compound, symmetry, method, phonon-limited resistivity at 300 K [μΩ cm]
Pt2ZnAl, P4/mmm, r2SCAN, 5.6
BaMg2Cu2, I4/mmm, r2SCAN, 17.1
IrCu, I41/amd, r2SCAN, 18.9
CaLa2InN, P4/mmm, PBEsol, 78.3